Computed values

| Crystal | Space group | Method | Remark | Energy of mixing from LuScTa2O8 and LuScNb2O8 in the P2 structure [meV/atom] |
|---|---|---|---|---|
| LuScTaNbO8 | P2 | DFT (LDA) | doubtful: it includes the strain energy of another functional's geometry | -0.626 |